Computed values

At the DD-PBE0 + transition-state theory with r2SCAN prefactors level, interstitial H in amorphous In-Ga-Sn-Zn oxide (In:Ga:Sn:Zn = 2:1:1:2) (145-atom sample no. 2) (remark: a learned potential made the glass; the activation energy is too high, to judge by measurements on In-Ga-Zn oxides) shows an Arrhenius E$_{a}$ of defect diffusivity D, charge +1, 100–400 °C of 1.29 eV and a log D$_{0}$ (base 10, D$_{0}$ in cm²/s) from the Arrhenius relation D = D$_{0}$ exp(-E$_{a}$/kT), q = +1, 100 to 400 °C of -1.2.
At the HSE06 + transition-state theory with r2SCAN prefactors level, hydrogen interstitial defect in a-In-Ga-O, In/Ga = 1/2 (180-atom model no. 1) (remark: a learned potential made the glass; the activation energy is too high, to judge by measurements) shows an Arrhenius E$_{a}$ of defect diffusivity D, charge +1, 100–400 °C of 1.28 eV and a log D$_{0}$ (base 10, D$_{0}$ in cm²/s) from the Arrhenius relation D = D$_{0}$ exp(-E$_{a}$/kT), q = +1, 100 to 400 °C of -1.8.